Calculated properties

[r2SCAN] amorphous InGaZnO4, O atom (bonded to 1 In, 1 Ga and 1 Zn; 3.91 Å from the defect) at interstitial H (charge -1; as a hydroxyl; nearest metals Zn at 2.2 Å, Ga at 2.4 Å, Ga at 2.6 Å, In at 2.7 Å and Ga at 3.1 Å) (remark: such values missed their lab check; a learned potential made the glass; the structure isn't a minimum in HSE06; metals trap two of the electrons, and in HSE06 such forms are almost never as stable as charge +1; includes a lasting rearrangement of the glass): NQCC C_Q for ¹⁷O = 4.26 MHz, ηQ = 0.81